Calculated properties

Crystal & Case & Method & Remark & Segregation energy from a substitutional site in bulk NiAl (negative if bound) (most stable site) [eV] \\
\hline
Σ5 (210)[001] symmetric tilt coincidence-site-lattice boundary in CsCl-type NiAl with Al occupying the Ni site & antisite areal density 1/0.73 nm⁻² & DFT (r2SCAN) & not checked against measurements & -1.10 \\